DFT results

* GaP (F-43m) with 6.25% of the Ga atoms replaced by Cd (1.5×10²¹ cm⁻³), periodic dopants in charge state q = 0, undoped lattice parameters from r2SCAN, w/o SOC: TASK on r2SCAN geometries (remark: the same calculation in HSE06 missed its lab check) hole optical effective mass 0.488 mₑ, Drude plasma frequency 2.09 eV
* wurtzite ZnO (0001) slab model (space group P63mc, 7 cation layers, no substrate), 2×2 cell, 2 OH⁻ on the positive face and 2 H⁺ on the negative face, 1 Ca substituting Zn per 36 Å² cell, dopants in the outermost cation layer of the positive face: one-shot HSE06 on r2SCAN+rVV10 orbitals and geometries (remark: the same calculation in r2SCAN+rVV10 missed its lab check) segregation energy of calcium relative to the middle of the film, negative if favourable -1.236 eV per Ca
* isolated Nb adatom at the B-type step (triangular microfacet) on Ir(111): r2SCAN+rVV10 nearest-neighbor Ir distance at the step foot 2.51 Å, AIM atomic charge at the step's foot 1.34 e, Hirshfeld local magnetic moment magnitude at the bottom of the step 0.00 μ_B
* amorphous indium gallium zinc oxide with an atomic ratio of In:Ga:Zn = 5:1:6, O atom (bonded to 2 In and 2 Zn; 3.67 Å from the defect) at an O vacancy holding one H (charge -1; as H on metal; the missing O was bonded to 2 In and 2 Zn; nearest metals Zn at 1.8 Å, In at 1.9 Å, In at 1.9 Å, Zn at 2.5 Å and Zn at 3.1 Å): LAK on r2SCAN geometries (remark: such values missed their lab check; a learned potential made the glass; the structure isn't a minimum in HSE06; metals trap two of the electrons, and in HSE06 such forms are almost never as stable as charge +1) ¹⁷O quadrupolar coupling constant C_Q 2.81 MHz
* 2×1 reconstruction of clean Si0.25Ge0.75(001), band of the antisymmetric P-H stretch of PH2 bonded to Si (one mode per cell) at the reacting site after the step PH3(g) → PH2* + H* (at the two atoms of one dimer (bare Si and bare Si)), 2.5 nm² surface cell: rev-vdW-DF2 (remark: the product may have lower forms) harmonic frequency 2269 1/cm
* OH-terminated amorphous SiO2 (4.1 OH nm⁻²), gain peak (mostly the O-H stretch of weakly hydrogen-bonded OH bonded to Hf and Si) in the infrared difference spectrum (after less before, reacting groups only, field normal to the surface, 20 cm-1 line width) of the step O-H* + O-Hf(OH)3* → (O)2Hf(OH)2* + H2O (earlier: HfCl4 binds at O-H and loses Cl as HCl, then H2O replaces the grafted group's Cl with OH, releasing HCl (three times)), 1.5 nm² surface cell: r2SCAN+rVV10 (remark: not checked against measurements; one small patch, and a learned potential made the glass; the product may have lower forms) IR intensity increase ΔI per cell, as one line of the same peak height 6.2 km/mol
* polar orthorhombic HfO2 (space group 29) with cation-site Ho at 18.8% and compensating O vacancies on 4.69% of the O sublattice, stress-free, Hf26Ho6O61 SQS supercell, one configuration: r2SCAN+rVV10 (remark: the polar phase is strongly distorted) average volume per cation 33.96 Å3, mean polar shift of the anions from ideal fluorite positions 0.167 Å
* near-interface C_O in an a-Al2O3/a-InGa3Zn2O8 stack, distance from interface 1 into the amorphous InGa3Zn2O8: 1.0 Å: HISS (remark: one site in one model; a metastable level in HSE06; the glass itself may hold the carrier; includes a wider rearrangement of the stack; the same calculation in HSE06 missed its lab check) defect level (+3/+2) above EV of a-InGa3Zn2O8 3.50 eV, defect level (+2/+1) above EV of a-InGa3Zn2O8 3.37 eV, defect level (+1/0) above EV of a-InGa3Zn2O8 3.51 eV